a-InGaZnO4 obtained at a quenching rate of 270 K ps⁻¹, O atom (bonded to 2 In and 2 Zn; 3.92 Å from the defect) at interstitial H (charge -1; as H on metal; nearest metals Ga at 1.7 Å, Ga at 1.8 Å, Ga at 2.5 Å, In at 2.8 Å and Ga at 3.2 Å) by LAK on r2SCAN geometries (remark: such values missed their lab check; a learned potential made the glass; usually not the lowest form at this charge; includes a lasting rearrangement of the glass; the sign means little, as η is near 1) => electric quadrupole coupling constant C_Q of the O-17 nucleus -2.07 MHz
h-boron nitride (#194), Ru interstitial by G₀W₀@r2SCAN + r2SCAN+rVV10 relaxation energies (remark: a lower state may be missing; less sure for a partly filled d or f shell; an unsure finite-size correction; the host's gap may be too narrow; not converged with the cell's size; not checked against measurements) => ε(2+/+) − Ev 1.78 eV
monoclinic zirconium(IV) oxide (#14), F interstitial, total spin moment of 2 μB in the +1 charge state and 1 μB in the 0 charge state, with a metastable structure in the 0 charge state by HISS (remark: the same atoms are lower as another defect; the host also self-traps holes; from an extrapolated curve; such barriers missed their lab check, and real ones can be far lower) => classical h⁺ capture barrier (CCD curve crossing, q_initial = 0) 0.03 eV, non-radiative hole-capture barrier by Marcus theory, starting from charge state 0 0.03 eV
hexagonal Pt2Si3 (#194), r2SCAN lattice parameters and atomic positions by LAK + Boltzmann transport with a constant mean free path (remark: not checked against measurements) => [ρ(B) − ρ(0)]/ρ(0) (orbital, B ⊥ J, mean of three axes, Bλ = 100 T nm) 1.4 %, [ρ(B) − ρ(0)]/ρ(0) (orbital, B ⊥ J, mean of three axes, Bλ = 1000 T nm) 32 %, orbital Δρ∥/ρ0 averaged over three axes at Bℓ = 100 T·nm 0.39 %, orbital Δρ∥/ρ0 averaged over three axes at Bℓ = 1000 T·nm 7.7 %
w-aluminium nitride, P incorporated on the Al sublattice, charge -1, spin 1/2, about Cs symmetry, nucleus: N with 4 Al at 1.88 to 1.91 Å, 3.29 Å from the atom with the most spin, mean of 2 alike by HSE (remark: this charge is never the stable one) => a_iso(¹⁴N) 4.05 MHz, b(¹⁴N) in A∥ = a + 2b 0.67 MHz, CQ(¹⁴N) -0.15 MHz, electric field gradient asymmetry parameter 0.39, net unpaired spin inside the atomic Voronoi polyhedron 0.017 electrons, PAW-sphere s spin population of the atom 0.001 electrons
pristine (001) facet of C54-type TiSi2, surface Ti atom (bonded to H and 7 Si, and to C and Al of the adsorbate; 0.1 Å above the adsorbate-free surface's top heavy atom) beside intact adsorbed AlMe2Cl, areal coverage of 0.64 per square nanometer by r2SCAN ΔSCF on r2SCAN+rVV10 geometries (remark: its lab check passed, but had no case like this; the thin slab distorts; the surface is metastable, as it has a lower form; its calibration, in a metal, may not carry over; at best metastable, as a reacted form is lower) => Ti 2p3/2 core-electron binding energy (CEBE) from EF on a scale anchored to one measured line 454.07 eV
gaseous FeI2(CO)3, name: tricarbonyldiiodoiron by binary-encounter-Bethe (BEB) theory on Hartree-Fock orbitals with an ωB97M-V threshold (remark: not checked against measurements; Hartree-Fock's electronic state may differ from DFT's; a ground state's spin is unsure) => total electron impact ionisation cross-section at 10 eV 0.613 Å², total electron impact ionisation cross-section at 12 eV 2.58 Å², total electron impact ionisation cross-section at 15 eV 5.56 Å², total electron impact ionisation cross-section at 20 eV 9.31 Å², total electron impact ionisation cross-section at 30 eV 15.0 Å², total electron impact ionisation cross-section at 50 eV 19.4 Å²
gas-phase ion-pair formation e⁻ + Ag(CNMe) → Ag⁺ + CNMe⁻ (as loosely held pieces) + e⁻, CNMe: methyl isocyanide by ωB97M-V//ωB97X-D3(BJ) (remark: not checked against measurements) => 0 K thermochemical limit for the reaction 7.74 eV
*CH3CH(CH3)CH3 → *CH3C(CH3)CH3 + *H over Ru(10-15) by rev-vdW-DF2 (remark: this method missed its lab check) => transition-state energy relative to the adsorbed reactant 0.42 eV, apparent activation barrier, referenced to the gas-phase reactant -0.31 eV
Si(110), with one H on each top Si atom, etch step (*Si)SiF3 + HF(g) → *SiH + SiF4(g) (HF breaking the last Si-Si back bond; once the site has reacted with 2 HF), 1.25 nm² cell by r2SCAN+rVV10 (remark: not checked against measurements; may include the relief of strain in an etched pit) => net energy change from isolated reactants to isolated products -2.59 eV, ΔE (separated reactants → adsorbed products) -2.83 eV, energy required to desorb the volatile reaction product 0.23 eV
*CHC → *C2 + *H over Rh(211) by optB88-vdW//rev-vdW-DF2 (remark: not checked against measurements) => ΔE of reaction with adsorbates at infinite separation 0.44 eV
gas-phase dissociation IrCp(PH3) → IrCp + PH3 by r2SCAN-D4//ωB97X-D3(BJ) (remark: not checked against measurements) => BDE(0 K) 2.52 eV